{"formula": "Co4Ag3", "sg": "I4/mmm", "xc": "PBEsol+DMFT", "maximum long-time d-shell magnetic moment in the paramagnetic phase [μ_B]": 1.118, "max. d-shell μ_inst [μ_B]": 1.699, "quasi-particle mass in units of the bare band mass": 3.480}
{"formula": "Pd3GeSe5", "sg": "R3", "xc": "PBEsol+DMFT", "maximum long-time d-shell magnetic moment in the paramagnetic phase [μ_B]": 0.023, "max. d-shell μ_inst [μ_B]": 0.903, "quasi-particle mass in units of the bare band mass": 1.018}
{"formula": "cubic AlFe₂Mn", "sg": "F4̄3m", "xc": "PBEsol+DMFT", "remark": "not the ground state", "maximum long-time d-shell magnetic moment in the paramagnetic phase [μ_B]": 2.300, "max. d-shell μ_inst [μ_B]": 2.883}
{"formula": "tetragonal MnPd", "sg": "P4/mmm", "case": "+3% biaxial strain in the (001) plane", "xc": "PBEsol+DMFT", "remark": "not the ground state", "maximum long-time d-shell magnetic moment in the paramagnetic phase [μ_B]": 3.936, "max. d-shell μ_inst [μ_B]": 4.019}
{"formula": "CrB2", "sg": "R-3m", "xc": "PBEsol+DMFT", "maximum long-time d-shell magnetic moment in the paramagnetic phase [μ_B]": 0.162, "max. d-shell μ_inst [μ_B]": 1.861, "quasi-particle mass in units of the bare band mass": 1.214}
{"formula": "monoclinic C₂HfMo₃N₂", "sg": "C2/m", "xc": "PBEsol+DMFT", "maximum long-time d-shell magnetic moment in the paramagnetic phase [μ_B]": 0.085, "max. d-shell μ_inst [μ_B]": 1.713, "quasi-particle mass in units of the bare band mass": 1.107}
{"formula": "trigonal Br₆Ni₂Zn", "sg": "P3̄1m", "case": "on the lattice of CdNi2Br6", "xc": "PBEsol+DMFT", "maximum long-time d-shell magnetic moment in the paramagnetic phase [μ_B]": 1.881, "max. d-shell μ_inst [μ_B]": 1.914}
{"formula": "BaCr4InO7", "sg": "F-43m", "xc": "PBEsol+DMFT", "maximum long-time d-shell magnetic moment in the paramagnetic phase [μ_B]": 3.306, "max. d-shell μ_inst [μ_B]": 3.474}
{"formula": "cubic AgCo₂S₄", "sg": "Fd3̄m", "case": "at 7.5 GPa", "xc": "PBEsol+DMFT", "maximum long-time d-shell magnetic moment in the paramagnetic phase [μ_B]": 0.075, "max. d-shell μ_inst [μ_B]": 1.304, "quasi-particle mass in units of the bare band mass": 1.108}
{"formula": "tetragonal Ag₈Nb", "sg": "I4/mmm", "xc": "PBEsol+DMFT", "maximum long-time d-shell magnetic moment in the paramagnetic phase [μ_B]": 1.103, "max. d-shell μ_inst [μ_B]": 2.163, "quasi-particle mass in units of the bare band mass": 1.489}
{"formula": "tetragonal CoPt₂Sc₃", "sg": "P4/mmm", "case": "-0.75% biaxial strain in the (001) plane", "xc": "PBEsol+DMFT", "maximum long-time d-shell magnetic moment in the paramagnetic phase [μ_B]": 0.451, "max. d-shell μ_inst [μ_B]": 1.481, "quasi-particle mass in units of the bare band mass": 1.414}
{"formula": "tetragonal NiTa₅W₄", "sg": "P4/mmm", "xc": "PBEsol+DMFT", "maximum long-time d-shell magnetic moment in the paramagnetic phase [μ_B]": 0.165, "max. d-shell μ_inst [μ_B]": 1.077, "quasi-particle mass in units of the bare band mass": 1.081}
{"formula": "hexagonal CuFeSi", "sg": "P6₃/mmc", "xc": "PBEsol+DMFT", "remark": "not the ground state", "maximum long-time d-shell magnetic moment in the paramagnetic phase [μ_B]": 0.807, "max. d-shell μ_inst [μ_B]": 1.866, "quasi-particle mass in units of the bare band mass": 2.129}
{"formula": "Mn2Ag3", "sg": "I4/mmm", "xc": "PBEsol+DMFT", "remark": "not the ground state", "maximum long-time d-shell magnetic moment in the paramagnetic phase [μ_B]": 3.885, "max. d-shell μ_inst [μ_B]": 3.953}
{"formula": "tetragonal Ni₄S₄Zr", "sg": "I4̄2m", "xc": "PBEsol+DMFT", "maximum long-time d-shell magnetic moment in the paramagnetic phase [μ_B]": 0.534, "max. d-shell μ_inst [μ_B]": 1.058, "quasi-particle mass in units of the bare band mass": 3.035}
{"formula": "Mo2GaSi", "sg": "P63/mmc", "xc": "PBEsol+DMFT", "maximum long-time d-shell magnetic moment in the paramagnetic phase [μ_B]": 0.115, "max. d-shell μ_inst [μ_B]": 1.727, "quasi-particle mass in units of the bare band mass": 1.135}